DFT results

compound & symmetry & system & method & remark & result \\
\hline
rhombohedral bismuth iron oxide & - & - & r2SCAN+U+rVV10 & - & modulus of rigidity 50 GPa; Young's modulus of elasticity 132 GPa \\
Ca1 Te3 Y2 & P3̄m1, #164 & - & r2SCAN+rVV10 & - & magnetization M 0.00 Bohr magnetons per atom \\
Er1 Ir1 P1 & I4₁md, #109 & - & DFT-r2SCAN & - & bulk modulus B 163 GPa \\
Al1 Ga3 N4 & Cm, #8 & - & DFT-HSE06 & - & HSE06 conduction-band complexity factor 1; HSE06 electron effective mass along the lightest direction 0.22 mₑ; m_e* (HSE06, heaviest direction) 0.25 mₑ; minimum same-k energy spacing from the lowest conduction band to the next near the conduction band minimum in HSE06 1.9 eV; assured electron Fermi-surface complexity factor N_v*K* at the HSE06 level 1; assured DOS mass m_d* for electrons from HSE06 0.23 mₑ \\
Cs1 Sm1 Te3 Zn1 & Cmcm, #63 & (010) slab & r2SCAN+rVV10 & 4f levels left out & electron affinity (semilocal DFT) 1.42 eV; ionization potential (semilocal DFT) 2.94 eV \\
Ag8 Bi7 F32 Ru1 & I4/mmm, #139 & - & r2SCAN0 & the magnetic order is undecided & maximum local magnetic moment 3.69 μB; J_s 0.08 T \\
Ge1 Sc1 V1 & I4/mmm, #139 & (001) slab & DFT-r2SCAN & on (001), C next to Sc, H to Ge and Sc & DFT-r2SCAN reaction barrier for CH₄ dissociation from the adsorbed molecular precursor 1.44 eV; E_a(CH₄(g) dissociative adsorption, r2SCAN) 1.3 eV; CH₄ dissociation TS energy (r2SCAN) 1.30 eV \\
O7 S1 Te2 & Pmn2₁, #31 & - & r2SCAN+rVV10 & - & magnetization M 0.00 Bohr magnetons per atom \\